Simulation summary

At the HSE06+D3 level, C₂H₆Hg [P2₁/c] (remark: doubtful) shows a harmonic mean of the directional hole effective masses of 2.338 mₑ.

At the mBJ level, AlCl₂H₁₉N₂Si₈ [P2₁] (remark: doubtful) shows a harmonic mean of the directional hole effective masses of 5.359 mₑ.

According to r2SCAN meta-GGA, Al₃Cd₂GaS₈ [C2] (remark: doubtful) has a harmonic mean of the directional hole effective masses of 0.936 mₑ.

At the DFT (PBEsol) level, strontium hafnate [Cmcm] (+2% uniaxial strain along [100]) shows a harmonic mean of the directional hole effective masses of 2.365 mₑ, a strain energy of 1.834 meV/atom and a uniaxial stress (+ tensile, − compressive) of 1.569 GPa.